[r²SCAN+rVV10] pseudomorphic Pt on bare θ-TaN(0001), ending in Ta, 3 monolayers (remark: the slab's magnetism may be an artefact): work function = 5.74 eV, shortest distance from the first layer to substrate Ta = 2.72 Å, Bader charge per atom of the first layer = -0.54 e, magnitude of the top layer's Hirshfeld spin moment per atom = 0.44 μB, top layer's d-band centre relative to the Fermi level = -2.10 eV
[DFT (PBEsol)] Fe-doped antipolar orthorhombic Pbca HfO2 with 18.8% Fe on the cation sites and 4.69% charge-compensating O vacancies on the O sites, stress-free, one quasi-random Hf26Fe6O61 cell (remark: not checked against measurements): shortest edge of the pseudocubic cell = 4.975 Å, middle edge of the pseudocubic cell = 5.036 Å, longest edge of the pseudocubic cell = 5.185 Å